Computed values

Crystal & Symmetry & Case & lab value & Method & Remark & CBM effective mass [m_0] \\
\hline
GaNbO4 & P1 & P1 order with 65% unlike pairs & - & optB88-vdW & - & 2.84 \\
hexagonal SrNiO3 & P63/mmc & +1.6% biaxial strain in the (11-20) plane & - & r²SCAN+SOC & doubtful & 1.42 \\
Ge2H8NO2P & P21/c & - & - & r²SCAN+D3(BJ) & - & 1.19 \\
Mg4ZnSeTe4 & Cm & +0.75% biaxial strain in the (001) plane & - & DFT (PBEsol) & - & 0.15 \\
Ge4SSe2Te & Pm & - & - & TASK & - & 0.30 \\
BiCa8PTe4Br2 & C222 & - & - & DFT (r2SCAN) & - & 0.38 \\
C2H6Hg & P21/c & at 0.5 GPa & - & HSE06+D3 & doubtful & 1.03 \\
CS2 & P42/mnm & - & - & r²SCAN+D3(BJ) & doubtful & 1.51 \\
Mg2Hg3SeSTe3 & C2221 & - & - & PBEsol+U & doubtful: the gap is so narrow that the bands may be inverted & 0.04 \\
PbRbP & P63mc & - & - & DFT (r2SCAN) & - & 0.21 \\
CaPb2S3 & P-3m1 & - & - & DFT-LDA & - & 0.21 \\
MnS & R-3m & - & - & DFT-LDA & - & 0.73 \\
Al2Ga2As3Sb & R3m & - & - & MS2 & - & 0.07 \\
C2H4O2SSe & Pc & - & - & HISS & - & 1.04 \\
ZnCdGeSe4 & I-4 & - & - & PBEsol+D3 & - & 0.12 \\
NbLaBa2O6 & C2/m & - & - & DFT (r2SCAN) & - & 0.81 \\
cubic perovskite NiKF3 & - & (001) plane strained biaxially by +1.5% & - & DFT (PBEsol) & - & 2.28 \\
Cs3TaSeTe3 & R3m & - & - & DFT (r2SCAN) & - & 0.99 \\
AgSbS16F6 & C2/c & P = 2 GPa & - & r²SCAN+D3(BJ) & doubtful: two programs disagree under rVV10 & 1.59 \\
K4F3Br & Pmmm & - & - & DFT-LDA & - & 0.49 \\
CuNCO & Cmcm & at 8 GPa & - & r²SCAN+D3(BJ) & - & 0.53 \\
TaBiBa2O6 & R-3 & uniaxial strain ∥ [11-20]: -2.4% & - & DFT (r2SCAN) & doubtful: the cells may differ in a second way, such as a distortion that only some of them made, so their differences needn't come from the stated change & 0.48 \\
H3PO4 & Cm & P = 1 GPa & - & mTASK & - & 0.56 \\
MoNb2O8 & Cmm2 & - & - & PBEsol+U & - & 1.13 \\
C7H7NO2S4 & P21/c & - & - & PBEsol+D3(BJ) & - & 3.42 \\
KCsTeSe & P3m1 & - & - & vdW-DF-cx & - & 0.31 \\
Bi2Te3 & P21/m & - & Bi2Te3 (tetradymite, R-3m): electron mass = 0.58 m_e (density-of-states) & DFT (PBEsol) & - & 0.12 \\
Ag3NbSeTe3 & R3m & - & - & hybrid DFT (HSE06) & - & 1.08 \\
AsOF & Cc & - & - & TASK & - & 1.02 \\
C6H6S6 & P21/c & - & - & HSE06+D3 & - & 1.53 \\
Cd6S5Se & P31m & - & - & vdW-DF-cx & - & 0.11 \\
SiH2Br2 & C2/c & - & - & r²SCAN+D3(BJ) & doubtful & 0.77 \\